DFT results

Task: estimate the MACE-MPA-0 (machine-learned potential) result for a neutral Te vacancy (VTe) in LaSbTe [No. 129] (24-atom cell, from the pure elements).
Answer: E_form 2.55 eV

Task: estimate the AM05 result for the (101) face of potassium indium telluride (KInTe2) [No. 140] (11.3 Å film).
Answer: electron affinity 3.34 eV